Calculations on V$_{18}$Cu$_2$NiP$_3$ (P3, #143) with DFT-HSE06 (remark: doubtful: it includes the strain energy of another functional's geometry) yield an E$_{mix}$ (ref. V$_6$NiP and V$_6$CuP, both P3) of 0.591 meV/atom.